Simulation summary

According to r2SCAN, NiAl in Pm-3m (in shear on (110) along [1-10], other stresses relaxed) (remark: past the first instability in r2SCAN) has a relative volume change at 49% shear strain of 4.0 %, a relative volume change at 52.5% shear strain of 5.0 %, a relative volume change at 56% shear strain of 6.2 %, a relative volume change at 57.8% shear strain of 6.9 % and a relative volume change at 59.5% shear strain of 7.7 %.
At the ωB97X-D3(BJ) level, the transition state of the gas-phase abstraction Al(CH3CH(CH3)O)(CH3)2 + O → Al(CH3CH(CH3)O)(CH2)(CH3) + OH (triplet path) shows an imaginary frequency magnitude of 1580 cm-1, an internuclear distance R(Al–O) of the additional bond between the two reactant fragments of 1.77 Å, a Mayer bond order of the extra aluminum–oxygen bond connecting the two reactant fragments of 0.99, an internuclear distance R(C–O) of the additional bond between the two reactant fragments of 2.38 Å, a Mayer bond order of the extra carbon–oxygen bond connecting the two reactant fragments of 0.13 and a q$_{Hirshfeld}$ (first reactant fragment) of 0.34 e.
According to DD-PBE0 on HSE06 geometries, a vacancy of O next to a vacancy of O in ZrSiO4 in I41/amd (charge -1, spin 1/2, about C2 symmetry, nucleus: O with 1 Si at 1.63 Å and 2 Zr at 2.14 to 2.27 Å, 4.03 Å from the atom with the most spin, mean of 2 alike) (remark: this charge is never the stable one) has an isotropic ¹⁷O hyperfine constant A$_{iso}$ of -1.99 MHz, an axial component of the ¹⁷O hyperfine tensor, (A∥ − A$_{iso}$)/2 of -0.35 MHz and a Voronoi spin population of the atom of 0.004 electrons.
At the HSE06 level, an In dangling bond (backed by two As and one O) near the interface of Al2O3 on In-terminated InAs(001) (0.5 Å into the InAs from interface 2, the lower cation-terminated (001) face of InAs against Al2O3) (remark: one site in one model; one charge is only metastable; a charge may be bound only by the small cell; this method failed its lab check on Si and SiC) shows a (0/-1) charge transition level above the VBM of InAs of 1.31 eV, a (0/-1) charge transition level below the CBM of InAs of -1.06 eV, a thermodynamic transition level ε(0/-1) relative to the valence band maximum of amorphous Al$_2$O$_3$ of 3.13 eV and an energy from the 0/-1 transition level up to the amorphous Al$_2$O$_3$ CBM of 2.31 eV.
According to B3LYP-D4/C-PCM, the aqueous cleavage of the Si-O bond of Si(OH)3-OSiH3 (a cluster model of SiO2) by HF2⁻ (6 further explicit waters, etchant at 1 mol/L, associative path) (remark: this method missed its lab check) has a Gibbs free energy at 25 °C of the upper point relative to the lower point (points taken from the ωB97M-V barrier) of 52.0 kJ/mol.
According to harmonic transition-state theory on r2SCAN+rVV10//rev-vdW-DF2, the elementary step Al(C$_2$H$_5$)$_3$* → Al(C$_2$H$_5$)$_2$* + C$_2$H$_5$* on CoAl(110) (Al/Co termination) precovered with 4.4 Cl per nm² (simulation cell of 0.91 nm² in the surface plane) (remark: the same calculation in rev-vdW-DF2 missed its lab check on clean surfaces' barriers; the layer rearranges into a higher form than its reference, and a lower one may exist; an adsorbed state may be short-lived; it may split as it lands; the saddle has no imaginary mode on a rigid slab; the slab's lower magnetic state isn't used; may be too fast, as any rise to the separated fragments isn't counted) has a log10 of the forward rate constant in s⁻¹ at 200 °C of 10.2, a log10 of the forward rate constant in s⁻¹ at 300 °C of 10.6 and a log10 of the forward rate constant in s⁻¹ at 400 °C of 10.8.
At the r2SCAN+rVV10 on rev-vdW-DF2 geometries level, an ordered monolayer of the carboxylic acid C11H5F17O2 (R-COOH → RCOO* + H*, R = 1H,1H,2H,2H-perfluorodecyl, H* on a surface anion) on alpha-phase Al$_2$O$_3$ with a clean exposed (1-102) plane (3.08 × 10¹⁴ molecules/cm², 3 per cell) (remark: this kind of calculation missed its lab check; such changes were mostly too negative) shows a work function change upon coating (vacuum level shift, no band bending) of -0.05 eV.
At the r2SCAN on PBEsol geometries level, Ru$_{36}$Ta$_{54}$N$_{10}$ in the amorphous state (melt-and-quench method) (remark: a learned potential made the glass) shows an electronic density of states at the Fermi energy of 0.65 states/(eV atom).
At the DD-r2SCAN level, a nearest-neighbor $\mathrm{C_{i}}$–$\mathrm{Bi_{Si}}$ pair in Si (net magnetization 0 μB (q = +1), 1 μB (q = 0), metastable geometry for q = 0) (remark: such values missed their lab check) shows an E$_{em}$^vert (e⁻ capture, initial q = +1) of 0.46 eV, a vertical defect-to-conduction-band transition energy, initial charge 0 of 0.71 eV, a vertical luminescence energy for valence-band hole capture, initial defect charge 0 of 0.44 eV and a vertical absorption energy for exciting a valence band electron to the defect at charge +1 of 0.69 eV.
According to r2SCAN, the point defect $\mathrm{K_{Si}}$ in Si$_2$CN$_4$ in Aea2, no. 41 (remark: the spin is unsure) has a μ_K in the PAW sphere at defect charge state q = -1 of 0.00 Bohr magnetons and a μ_K in the PAW sphere at defect charge state q = -2 of 0.00 Bohr magnetons.
At the G0W0@ωB97X-D3(BJ)//ωB97X-D3(BJ) level, gaseous (CH2SiCl2)2 (name: 1,1,3,3-tetrachloro-1,3-disilacyclobutane) shows a binding energy of occupied level 1, counted from the highest, with levels of like energy grouped of 10.6 eV, a binding energy of occupied level 2, counted from the highest, with levels of like energy grouped of 11.2 eV, a binding energy of occupied level 3, counted from the highest, with levels of like energy grouped of 11.8 eV, a binding energy of occupied level 4, counted from the highest, with levels of like energy grouped of 12.1 eV, a binding energy of occupied level 5, counted from the highest, with levels of like energy grouped of 12.4 eV and a binding energy of occupied level 6, counted from the highest, with levels of like energy grouped of 12.9 eV.
According to rev-vdW-DF2, CCHCHC* → CHCHC* + C* on O/Ru(0001) (O precoverage = 9.8 nm⁻²) (simulation cell of 1.02 nm² in the surface plane) (remark: not checked against measurements) has a reaction energy E$_{rxn}$, non-interacting separate adsorbates of 1.39 eV.
At the r2SCAN+rVV10 level, polar orthorhombic (Pca21) HfO2 with In on 6.25% of the cation sites and compensating vacancies on 1.56% of the O sites ((001) film at +2% biaxial strain, one quasi-random Hf30In2O63 cell, uniform polarization reversal with the polar and spacer layers swapping roles) (remark: not checked against measurements; the path passes a structure below both polar states) shows an energy barrier for polarization reversal of 24.0 meV per formula unit.
At the rev-vdW-DF2 level, the reaction Co(tmeda)(C2H4)* → Co(C2H4)* + tmeda* on Co(0001) (tmeda: tetramethylethylenediamine) (remark: this method missed its lab check; the barrier may be too low, as DFT didn't follow the whole path) shows an activation energy from the adsorbed reactant of 1.17 eV.
According to r2SCAN molecular dynamics, one impact of a neutral 15 eV Ar atom on Si0.5Ge0.5(100)-(2×1), with one Cl on each dimer atom (incident along the normal, aimed at a point 0.1 Å from the highest Si atom, on a line that passes 0.64 Å from Cl 1.9 Å above the top and 0.10 Å from Si at the top, slab at 0 K) (remark: one trajectory, not a mean) has a final E$_k$(remaining atoms) at t = 503 fs of 3.68 eV, a final ΔE$_{pot}$ (t = 503 fs) of 6.92 eV and an energy dissipated by the damping representing the surrounding solid by the end of the 503 fs run of 3.85 eV.
At the HSE06 level, a nearest-neighbor $\mathrm{Hf_{Ge}}$–$\mathrm{F_{O}}$ pair in alpha-quartz GeO$_2$ in P3$_1$21, no. 152 (charge 0, spin 1/2, about C1 symmetry, nucleus: O with 2 Ge at 1.74 to 1.77 Å, 1.77 Å from the atom with the most spin, the higher in isotropic coupling's size of 2 such) (remark: this charge is never the stable one) shows a ¹⁷O principal hyperfine coupling constant (smallest in magnitude) of -43.6 MHz, a principal component of A(¹⁷O) with the second-largest magnitude of -44.4 MHz, a ¹⁷O A-tensor eigenvalue of largest magnitude of -114 MHz and a core-polarisation term of the isotropic ¹⁷O HFCC of 18.7 MHz.